At the r2SCAN+rVV10 level, Li3ZrCl7 (Cm) shows a field gradient Vzz (Zr) of 1.79 ×10²¹ V/m², a field gradient's asymmetry (Zr) of 0.42, a quadrupole coupling size (Zr) of 7.61 MHz and a highest NQR line (Zr) of 2.21 MHz.

At the DFT-r2SCAN level, CaMn2C2 (Fddd) shows a field gradient Vzz (Ca) of -1.94 ×10²¹ V/m², a field gradient's asymmetry (Ca) of 0.58, a quadrupole coupling size (Ca) of 1.91 MHz, a highest NQR line (Ca) of 0.395 MHz, a field gradient Vzz (Mn) of 4.42 ×10²¹ V/m² and a field gradient's asymmetry (Mn) of 0.39.

At the r2SCAN+rVV10 level, Sr5Sn2Sb6 (Pbam) shows a field gradient Vzz (Sn) of -3.12 ×10²¹ V/m² and a field gradient's asymmetry (Sn) of 0.47.

At the DFT-r2SCAN level, La4CoGa12 (Im-3m) shows a field gradient Vzz (La) of 5.56 ×10²¹ V/m², a field gradient's asymmetry (La) of 0.02, a quadrupole coupling size (La) of 27.7 MHz and a highest NQR line (La) of 5.93 MHz.

According to DFT-r2SCAN, AcGaWO6 (P312) has a field gradient Vzz (Ga) of -0.51 ×10²¹ V/m², a field gradient's asymmetry (Ga) of 0.00, a quadrupole coupling size (Ga) of 2.11 MHz, a highest NQR line (Ga) of 1.05 MHz, a field gradient Vzz (Ac) of -12.8 ×10²¹ V/m² and a field gradient's asymmetry (Ac) of 0.00.

According to DFT-r2SCAN, La3Ru2Ge7 (Cmmm) has a field gradient Vzz (Ru) of -1.78 ×10²¹ V/m², a field gradient's asymmetry (Ru) of 0.71, a quadrupole coupling size (Ru) of 19.8 MHz and a highest NQR line (Ru) of 5.49 MHz.

At the DFT-r2SCAN level, Ta2CrRu5B2 (P4/mbm) shows a field gradient Vzz (Ta) of 11.0 ×10²¹ V/m², a field gradient's asymmetry (Ta) of 0.81, a quadrupole coupling size (Ta) of 840 MHz, a highest NQR line (Ta) of 167 MHz, a field gradient Vzz (Cr) of 1.69 ×10²¹ V/m² and a field gradient's asymmetry (Cr) of 0.00.

At the r2SCAN+U level, BaYCuCoO5 (P4/nmm) shows a field gradient Vzz (Ba) of 6.60 ×10²¹ V/m², a field gradient's asymmetry (Ba) of 0.00, a quadrupole coupling size (Ba) of 37.7 MHz, a highest NQR line (Ba) of 18.8 MHz, a field gradient Vzz (Y) of -1.49 ×10²¹ V/m² and a field gradient's asymmetry (Y) of 0.00.

According to DFT-r2SCAN, HgCrSeO6 (C2) has a field gradient Vzz (Cr) of -7.03 ×10²¹ V/m², a field gradient's asymmetry (Cr) of 0.05, a quadrupole coupling size (Cr) of 25.5 MHz, a highest NQR line (Cr) of 12.8 MHz, a field gradient Vzz (Se) of 5.78 ×10²¹ V/m² and a field gradient's asymmetry (Se) of 0.07.

According to r2SCAN+rVV10, NaBiMgSe3 (P21/m) has a field gradient Vzz (Na) of -0.169 ×10²¹ V/m², a field gradient's asymmetry (Na) of 0.58, a quadrupole coupling size (Na) of 0.426 MHz, a highest NQR line (Na) of 0.225 MHz, a field gradient Vzz (Bi) of 2.53 ×10²¹ V/m² and a field gradient's asymmetry (Bi) of 0.57.

According to DFT-r2SCAN, CaRh2PdB (P4/mmm) has a field gradient Vzz (Pd) of -6.58 ×10²¹ V/m², a field gradient's asymmetry (Pd) of 0.00, a quadrupole coupling size (Pd) of 105 MHz, a highest NQR line (Pd) of 31.5 MHz, a field gradient Vzz (B) of 0.40 ×10²¹ V/m² and a field gradient's asymmetry (B) of 0.00.

According to DFT-r2SCAN, LaPdGe (I41md) has a field gradient Vzz (La) of -4.87 ×10²¹ V/m², a field gradient's asymmetry (La) of 0.38, a quadrupole coupling size (La) of 24.3 MHz, a highest NQR line (La) of 5.13 MHz, a field gradient Vzz (Pd) of 15.7 ×10²¹ V/m² and a field gradient's asymmetry (Pd) of 0.03.

According to DFT-r2SCAN, YMg2Al6 (P6/mmm) has a field gradient Vzz (Y) of -2.74 ×10²¹ V/m², a field gradient's asymmetry (Y) of 0.00, a field gradient Vzz (Mg) of -0.40 ×10²¹ V/m², a field gradient's asymmetry (Mg) of 0.00, a quadrupole coupling size (Mg) of 1.93 MHz and a highest NQR line (Mg) of 0.579 MHz.

At the r2SCAN+rVV10 level, BaSbF (P21/m) shows a field gradient Vzz (Ba) of -1.27 ×10²¹ V/m², a field gradient's asymmetry (Ba) of 0.05, a quadrupole coupling size (Ba) of 7.25 MHz, a highest NQR line (Ba) of 3.63 MHz, a field gradient Vzz (Sb) of -50.8 ×10²¹ V/m² and a field gradient's asymmetry (Sb) of 0.18.

At the r2SCAN+rVV10 level, Rb2AgTaS4 (Fddd) shows a field gradient Vzz (Rb) of 1.69 ×10²¹ V/m², a field gradient's asymmetry (Rb) of 0.24, a quadrupole coupling size (Rb) of 5.44 MHz, a highest NQR line (Rb) of 2.75 MHz, a field gradient Vzz (Ag) of -5.18 ×10²¹ V/m² and a field gradient's asymmetry (Ag) of 0.20.

According to r2SCAN+rVV10, Ba6AsSe2Cl3 (C2/m) has a field gradient Vzz (As) of 2.21 ×10²¹ V/m², a field gradient's asymmetry (As) of 0.03, a quadrupole coupling size (As) of 16.6 MHz, a highest NQR line (As) of 8.32 MHz, a field gradient Vzz (Se) of 2.70 ×10²¹ V/m² and a field gradient's asymmetry (Se) of 0.04.